First-principles data

HfCl4 [P2/c], +6.75% shear strain between [010] and [001] / PBE+D3(BJ) / energy relative to the unstrained cell 4.488 meV/atom / shear stress 0.807 GPa
tetragonal Mg₂HgSeTe₂ [I4̄m2], +1.2% biaxial strain parallel to (001) / GGA-PBEsol / energy relative to the unstrained cell 0.956 meV/atom / mean in-plane stress, positive in tension 0.408 GPa
trigonal WSSe [P3̄m1], [11̄00], [112̄0] shear strain component = +3% / GFN1-xTB (tight binding) / energy relative to the unstrained cell 4.131 meV/atom / shear stress 2.456 GPa
trigonal Nb₃Mn₈Al [P3m1], -1% biaxial strain parallel to (0001) / PET-OMat-S (machine-learned potential) / energy relative to the unstrained cell 2.370 meV/atom / mean in-plane stress, positive in tension -2.997 GPa
δ3-molybdenum mononitride, uniaxially strained by -4.5% along [0001] / r²SCAN / energy relative to the unstrained cell 37.39 meV/atom / uniaxial stress, positive in tension -24.51 GPa
tetragonal Cu₃In₂GaSe₆ [P4̄m2], +1% biaxial strain parallel to (001), zero out-of-plane strain / GGA-PBEsol / energy relative to the unstrained cell 1.838 meV/atom / mean in-plane stress, positive in tension 1.343 GPa
orthorhombic Mn₂CoNi [Pmmm], +2.4% biaxial strain parallel to (010), zero out-of-plane strain / GGA-PBE (remark: doubtful) / energy relative to the unstrained cell 10.15 meV/atom
orthorhombic W₃MoSe₈ [Pmm2], +3.6% uniaxial deformation along [010], cell otherwise fixed / PET-OMat-S+D3(BJ) (machine-learned potential) / energy relative to the unstrained cell 3.924 meV/atom / uniaxial stress, positive in tension 1.581 GPa
orthorhombic Pt₁₀AuAlP₂ [Pmmm], +2.25% biaxial strain parallel to (001), zero out-of-plane strain / MACE-MPA-0 (machine-learned potential) / energy relative to the unstrained cell 20.64 meV/atom / mean in-plane stress, positive in tension 8.871 GPa
trigonal CdZnS₂ [P3m1], -3% biaxial strain parallel to (0001) / r²SCAN / energy relative to the unstrained cell 14.97 meV/atom / mean in-plane stress, positive in tension -3.685 GPa
hexagonal cadmium(II) sulfide, +2% uniaxial deformation along [112̄0], cell otherwise fixed / Stillinger-Weber (force field) / energy relative to the unstrained cell 3.573 meV/atom / uniaxial stress, positive in tension 2.281 GPa
orthorhombic InGa₃P₂As₂ [Pmm2], +1% biaxial strain parallel to (001), zero out-of-plane strain / MACE-MPA-0 (machine-learned potential) / energy relative to the unstrained cell 2.179 meV/atom / mean in-plane stress, positive in tension 1.433 GPa
trigonal InGaAlN₃ [P3m1], +1.5% biaxial strain parallel to (0001) / GGA-PBEsol / energy relative to the unstrained cell 5.591 meV/atom / mean in-plane stress, positive in tension 4.843 GPa
W3O8 [Cmmm], +1.5% biaxial strain in the (001) plane / GGA-PBE / energy relative to the unstrained cell 10.40 meV/atom / mean in-plane stress, positive in tension 9.391 GPa
orthorhombic Hf₃SiO₈ [Immm], +1.6% uniaxial deformation along [010], cell otherwise fixed / GGA-PBE / energy relative to the unstrained cell 3.624 meV/atom / uniaxial stress, positive in tension 6.608 GPa
tetragonal CdHg₄Te₅ [I4̄m2], +0.75% biaxial strain parallel to (100) / PET-OMat-S+D3(BJ) (machine-learned potential) / energy relative to the unstrained cell 0.814 meV/atom / mean in-plane stress, positive in tension 0.487 GPa